First-principles data

amorphous InGaZnO4 with a low mass density of 5.53 g cm⁻³, O atom (bonded to 2 In and 2 Zn; 2.95 Å from the defect) at an O vacancy holding one H (charge -1; as H on metal; the missing O was bonded to 1 In and 2 Ga; nearest metals Ga at 1.6 Å, In at 2.3 Å, Ga at 2.6 Å, Zn at 3.5 Å and Ga at 3.5 Å) by LAK on r²SCAN geometries (remark: such values missed their lab check; a learned potential made the glass; metals trap two of the electrons, and in HSE06 such forms are almost never as stable as charge +1; includes a lasting rearrangement of the glass) -> ¹⁷O QCC (C_Q) -3.86 MHz